## chromium tungsten molybdenum nitride Cr$_{2}$WMoN$_{4}$ (Pmm2, #25), (001) biaxial strain, ε = -0.75%
DFT (PBEsol) results
density of states within about 0.2 eV of the Fermi level: 0.645 states/eV per atom
spin polarisation near the Fermi level: 11.79 %
largest spin moment on one atom: 0.804 μB
energy relative to the unstrained cell: 2.696 meV/atom
mean in-plane stress, positive in tension: -6.187 GPa

## intermetallic TiW (Cmmm, #65)
DFT (r2SCAN) results
density of states within about 0.2 eV of the Fermi level: 1.316 states/eV per atom
mean Fermi velocity: 4.074 10⁵ m/s

## Ti2Fe4SnC (P4/mmm)
DFT (r2SCAN) results
remark: doubtful: the average over energy may be far from the value at the Fermi level itself, and can even change the other way
density of states within about 0.2 eV of the Fermi level: 0.132 states/eV per atom

## intermetallic MnFeCo$_{6}$ (P4/mmm, #123)
DFT (PBEsol) results
density of states within about 0.2 eV of the Fermi level: 1.591 states/eV per atom
largest spin moment on one atom: 2.471 μB

## GeSi$_{3}$C$_{6}$ (Cm, #8)
PBE+D3 results
density of states within about 0.2 eV of the Fermi level: 0.101 states/eV per atom

## barium titanium tantalum oxide Ba$_{2}$TiTaO$_{6}$ (P4/mmm, #123), (100) biaxial strain, ε = +1%
DFT (PBEsol) results
density of states within about 0.2 eV of the Fermi level: 0.240 states/eV per atom

## manganese iron telluride MnFeTe$_{2}$, freestanding sheet, ε$_{yy}$ = +2%, other strain components zero, y in-plane and ⊥ shortest lattice vector
DFT (PBE) results
density of states within about 0.2 eV of the Fermi level: 0.638 states/eV per atom
spin polarisation near the Fermi level: 51.18 %
largest spin moment on one atom: 2.035 μB

## intermetallic Co$_{2}$Cu (I4/mcm, #140)
DFT (PBE) results
density of states within about 0.2 eV of the Fermi level: 1.127 states/eV per atom
spin polarisation near the Fermi level: -71.17 %
largest spin moment on one atom: 1.804 μB

## intermetallic IrAgCdSn (P2$_{1}$, #4), (100) biaxial strain, ε = +0.8%
DFT (PBE) results
density of states within about 0.2 eV of the Fermi level: 0.245 states/eV per atom
energy relative to the unstrained cell: 0.813 meV/atom
mean in-plane stress, positive in tension: 0.999 GPa

## Ni$_{4}$SiGe$_{3}$ (Pm, #6), [010] axis strained uniaxially by -1%
DFT (PBE) results
density of states within about 0.2 eV of the Fermi level: 0.333 states/eV per atom
uniaxial stress, positive in tension: -0.677 GPa

## molybdenum vanadium sulfide MoVS$_{4}$ (P-6m2, #187)
rev-vdW-DF2 results
density of states within about 0.2 eV of the Fermi level: 0.335 states/eV per atom
spin polarisation near the Fermi level: -34.17 %
largest spin moment on one atom: 0.672 μB

## molybdenum zirconium sulfide MoZrS$_{4}$ (P-6m2, #187)
PBE+D3(BJ) results
remark: doubtful
density of states within about 0.2 eV of the Fermi level: 0.170 states/eV per atom

## MoReTe4 (P-6m2)
DFT (PBE) results
density of states within about 0.2 eV of the Fermi level: 0.632 states/eV per atom

## intermetallic MnFe$_{2}$ (Cmmm, #65), (001) biaxial strain, ε = +1%
revPBE results
density of states within about 0.2 eV of the Fermi level: 1.082 states/eV per atom
spin polarisation near the Fermi level: 53.40 %
largest spin moment on one atom: 2.353 μB

## hafnium tantalum niobium carbide HfTa$_{2}$Nb$_{2}$C$_{5}$ (R-3m, #166), (0001)-plane biaxial strain: -4.5%, cell clamped out of plane
DFT (PBEsol) results
density of states within about 0.2 eV of the Fermi level: 0.283 states/eV per atom

## tin molybdenum sulfide SnMoS$_{4}$ (P3m1, #156)
rVV10 results
density of states within about 0.2 eV of the Fermi level: 0.245 states/eV per atom

## zirconium vanadium iridium silicide ZrVIrSi$_{2}$ (I-4m2, #119)
DFT (PBE) results
density of states within about 0.2 eV of the Fermi level: 0.609 states/eV per atom
spin polarisation near the Fermi level: 44.39 %
largest spin moment on one atom: 1.477 μB

## intermetallic Pt$_{2}$Bi (P4/nmm, #129), (100)-plane biaxial strain: +1%, cell clamped out of plane
DFT (PBE) results
density of states within about 0.2 eV of the Fermi level: 0.516 states/eV per atom
energy relative to the unstrained cell: 3.360 meV/atom
mean in-plane stress, positive in tension: 2.590 GPa

## triiron aluminide (Pm-3m, #221), P = 12 GPa
revTPSS results
density of states within about 0.2 eV of the Fermi level: 0.564 states/eV per atom
mean Fermi velocity: 2.977 10⁵ m/s
spin polarisation near the Fermi level: -10.40 %
largest spin moment on one atom: 2.238 μB
expt.: Fe3Al (phase not stated) at ambient pressure: ordered moment = 1.5 μB (for Fe, Fe A site, ordered alloy)

## tetragonal Ba122 (I4/mmm, #139)
r2SCAN+rVV10 results
remark: doubtful
density of states within about 0.2 eV of the Fermi level: 0.615 states/eV per atom

## Ga$_{2}$NAs (P3m1, #156)
DFT (PBEsol) results
density of states within about 0.2 eV of the Fermi level: 0.137 states/eV per atom

## cubic tetranickel nitride, (110) biaxial strain, ε = -0.5%
LDA (VWN) results
density of states within about 0.2 eV of the Fermi level: 1.574 states/eV per atom
spin polarisation near the Fermi level: -38.34 %
largest spin moment on one atom: 0.580 μB

## MoReS4, sheet
r2SCAN+SOC results
density of states within about 0.2 eV of the Fermi level: 0.555 states/eV per atom

## ruthenium nickel silicide RuNi$_{2}$Si$_{6}$ (P-3m1, #164), shear strain of +3% between the [11-20] and [1-100] directions
DFT (PBE) results
density of states within about 0.2 eV of the Fermi level: 0.263 states/eV per atom
energy relative to the unstrained cell: 1.811 meV/atom
shear stress: 1.393 GPa